First-principles data

Compound, Symmetry, System, Method, Remark, Result
Si, Fd-3m, "cleavage on the (210) plane, cut between atomic planes 0.61 Å apart", DFT-r2SCAN, on a k-mesh that may miss the band edges, computed band-gap energy at an unrelaxed cleavage opening of 0.15 Å 0.75 eV; computed band-gap energy at an unrelaxed cleavage opening of 0.3 Å 0.67 eV; computed band-gap energy at an unrelaxed cleavage opening of 0.45 Å 0.53 eV; computed band-gap energy at an unrelaxed cleavage opening of 0.6 Å 0.36 eV; computed band-gap energy at an unrelaxed cleavage opening of 0.8 Å 0.10 eV; computed band-gap energy at an unrelaxed cleavage opening of 1.05 Å 0.00 eV
aluminum nitride, P6₃mc, "ordered alloy with iron at a site fraction x = 1/8 on the aluminum sublattice, wurtzite, charge-neutral Al₇FeN₈ supercell, space group P3m1, uniaxial tension along [0001], other stress components relaxed", HSE06 on r2SCAN geometries, on a coarse k-mesh that may miss the band edges, "band gap at the r2SCAN peak stress (highest occupied to lowest unoccupied level, zero if the solute adds carriers) 2.81 eV"
C, Fd-3m, "in tension along [210], other stresses relaxed", DFT-r2SCAN, on a k-mesh that may miss the band edges, computed energy gap E_g at tensile strain ε = 12.5% 1.75 eV; computed energy gap E_g at tensile strain ε = 15% 1.32 eV; computed energy gap E_g at tensile strain ε = 17.5% 0.92 eV